With r²SCAN, we obtain for Y$_{2}$GaBr [P$\bar{3}$m1, trigonal] a density of 4.93 g/cc, an atomization energy per atom of 3.97 eV per atom and a DOS at E$_{F}$ of 0.517 per eV per atom.

With r²SCAN, we obtain for rubidium hexafluorozirconate [P$\bar{3}$m1, trigonal] a density of 4.03 g/cc, an energy relative to the most stable decomposition products of -12 meV/atom and an atomization energy per atom of 5.06 eV per atom.

Calculations on LiMgPdSb [F$\bar{4}$3m, cubic] with r2SCAN+rVV10 yield a density of 6.33 g/cc, an energy relative to the most stable decomposition products of 82 meV/atom, an atomization energy per atom of 3.27 eV per atom and a DOS at E$_{F}$ of 0.09 per eV per atom.

With r²SCAN, we obtain for LaIrP [P2$_{1}$3, cubic] a density of 9.58 g/cc, an energy relative to the most stable decomposition products of -42 meV/atom, an atomization energy per atom of 6.17 eV per atom and a DOS at E$_{F}$ of 0.43 per eV per atom.

Calculations on MoCoP [Pnma, orthorhombic] with r²SCAN yield a density of 8.61 g/cc, an energy relative to the most stable decomposition products of -84 meV/atom, an atomization energy per atom of 5.14 eV per atom and a DOS at E$_{F}$ of 0.36 per eV per atom.

With r²SCAN, we obtain for LaPtGe2 [Immm] a density of 9.52 g/cc, an energy relative to the most stable decomposition products of 23 meV/atom, an atomization energy per atom of 5.33 eV per atom and a DOS at E$_{F}$ of 0.30 per eV per atom.

Calculations on Tm$_{6}$ReO$_{12}$ [R$\bar{3}$, rhombohedral] with r²SCAN yield a density of 9.53 g/cc and an energy relative to the most stable decomposition products of -12 meV/atom.

Calculations on ScTiRu$_{2}$ [Fm$\bar{3}$m, cubic] with r2SCAN+rVV10 yield a density of 8.10 g/cc, an energy relative to the most stable decomposition products of -4 meV/atom, an atomization energy per atom of 6.33 eV per atom and a DOS at E$_{F}$ of 0.49 per eV per atom.

Calculations on TiWB$_{4}$ [Immm, orthorhombic] with r²SCAN yield a density of 8.90 g/cc, an atomization energy per atom of 6.87 eV per atom and a DOS at E$_{F}$ of 0.302 per eV per atom.

Calculations on Ba$_{2}$ClF$_{3}$ [P$\bar{3}$m1, trigonal] with r²SCAN yield a density of 4.88 g/cc, an energy relative to the most stable decomposition products of 43 meV/atom and an atomization energy per atom of 5.18 eV per atom.

Calculations on NaTl$_{2}$ScF$_{6}$ [Fm$\bar{3}$m, cubic] with r2SCAN+rVV10 yield a density of 6.37 g/cc, an energy relative to the most stable decomposition products of -42 meV/atom and an atomization energy per atom of 4.68 eV per atom.

Measurements on K2PtCl6 (Fm-3m) find a density of 3.499 g/cm³. Calculations on antifluorite dipotassium hexachloroplatinate with vdW-DF-cx yield a density of 3.49 g/cc and an energy relative to the most stable decomposition products of -138 meV/atom.